Simulation summary

According to DD-RSH-CAM, Se-site As in ordered Mg0.25Zn0.75Se [P-43m, #215] (ordered alloy) has a d_min(As–Zn), q = +1 of 2.44 Å, a displacement of As from the lattice site in charge state +1 of 0.76 Å, a d_min(As–Zn), q = 0 of 2.44 Å and a displacement of As from the lattice site in charge state 0 of 0.18 Å.